{"compound": "HfO2", "space_group": "P2_1/c, #14", "system": "baddeleyite structure, axes a < b < c, β = 100°, in compression along [100], other stresses relaxed", "method": "r2SCAN", "d(Hf–O) of the most stretched bond at compressive strain ε_c = 0% [Å]": 2.136, "d(Hf–O) of the most stretched bond at compressive strain ε_c = 0.8% [Å]": 2.142, "d(Hf–O) of the most stretched bond at compressive strain ε_c = 2% [Å]": 2.152, "d(Hf–O) of the most stretched bond at compressive strain ε_c = 4% [Å]": 2.171, "d(Hf–O) of the most stretched bond at compressive strain ε_c = 6% [Å]": 2.192, "d(Hf–O) of the most stretched bond at compressive strain ε_c = 8% [Å]": 2.215}